Simulation summary

formula, symmetry, system, method, result, lab value
YInCu2Te4, P2/m, -, evGW@r²SCAN, strong-absorption onset (α = 10 μm⁻¹) 1.591 eV; optical reflectance for 589 nm light 37.74 %; 589 nm refractive index 3.769; Im(ñ) at 589 nm 1.213; 193 nm refractive index 1.524; Im(ñ) at 193 nm 2.163, -
tetragonal Bi2Ba5OSe, No. 123, -, MS-B86bl, strong-absorption onset (α = 10 μm⁻¹) 1.576 eV; optical reflectance for 589 nm light 32.90 %; 589 nm refractive index 3.233; Im(ñ) at 589 nm 1.164; 193 nm refractive index 1.093; Im(ñ) at 193 nm 1.560, -
CuAlS2, Pmn21, -, HSEsol, strong-absorption onset (α = 10 μm⁻¹) 3.269 eV; optical reflectance for 589 nm light 21.01 %; 589 nm refractive index 2.691; Im(ñ) at 589 nm 0.070; 193 nm refractive index 2.622, "CuAlS2 (chalcopyrite, I-42d): refractive index 2.4"
monoclinic Be2Si2BiAs3, No. 5, -, DD-r²SCANH, strong-absorption onset (α = 10 μm⁻¹) 2.503 eV; optical reflectance for 589 nm light 35.11 %; 589 nm refractive index 3.908; Im(ñ) at 589 nm 0.050; 193 nm refractive index 1.609; Im(ñ) at 193 nm 2.854, -
orthorhombic IrAsTe, No. 29, -0.75% uniaxial strain parallel to [010], DFT-PBEsol, strong-absorption onset (α = 10 μm⁻¹) 1.696 eV; optical reflectance for 589 nm light 52.18 %; 589 nm refractive index 5.833; Im(ñ) at 589 nm 1.451; 193 nm refractive index 1.433; Im(ñ) at 193 nm 2.525, -
trigonal Cs6OS2, No. 164, external pressure of 0.5 GPa, DFT-r2SCAN, strong-absorption onset (α = 10 μm⁻¹) 3.163 eV; optical reflectance for 589 nm light 13.72 %; 589 nm refractive index 2.177; Im(ñ) at 589 nm 0.000; 193 nm refractive index 1.444; Im(ñ) at 193 nm 0.887, -
rhombohedral InMg2SbO6, No. 146, +1% uniaxial strain parallel to [0001], DFT-r2SCAN, strong-absorption onset (α = 10 μm⁻¹) 4.117 eV; optical reflectance for 589 nm light 10.37 %; 589 nm refractive index 1.950; Im(ñ) at 589 nm 0.000; 193 nm refractive index 2.059; Im(ñ) at 193 nm 0.538, -
monoclinic Te2O2SeS, No. 6, "(001) biaxial strain, ε = +2%", CAM-B3LYP, strong-absorption onset (α = 10 μm⁻¹) 5.362 eV; optical reflectance for 589 nm light 18.90 %; 589 nm refractive index 2.538; Im(ñ) at 589 nm 0.000; 193 nm refractive index 4.259; Im(ñ) at 193 nm 1.712, -
In2Ge2O5, P-3m1, -, r²SCAN+rVV10, strong-absorption onset (α = 10 μm⁻¹) 1.791 eV; optical reflectance for 589 nm light 25.89 %; 589 nm refractive index 2.929; Im(ñ) at 589 nm 0.611; 193 nm refractive index 1.397; Im(ñ) at 193 nm 1.580, -
rhombohedral Al6PAs5, No. 146, -, DFT-HSE06, strong-absorption onset (α = 10 μm⁻¹) 3.657 eV; optical reflectance for 589 nm light 24.72 %; 589 nm refractive index 2.978; Im(ñ) at 589 nm 0.000; 193 nm refractive index 1.883; Im(ñ) at 193 nm 3.002, -
monoclinic C4Te6, No. 14, -, mBEEF, strong-absorption onset (α = 10 μm⁻¹) 1.216 eV; optical reflectance for 589 nm light 31.56 %; 589 nm refractive index 2.860; Im(ñ) at 589 nm 1.348; 193 nm refractive index 1.925; Im(ñ) at 193 nm 1.453, -
rhombohedral WY6O12, No. 148, external pressure of 8 GPa, DFT-HSE06, strong-absorption onset (α = 10 μm⁻¹) 5.066 eV; optical reflectance for 589 nm light 11.88 %; 589 nm refractive index 2.052; Im(ñ) at 589 nm 0.000; 193 nm refractive index 2.069; Im(ñ) at 193 nm 0.500, -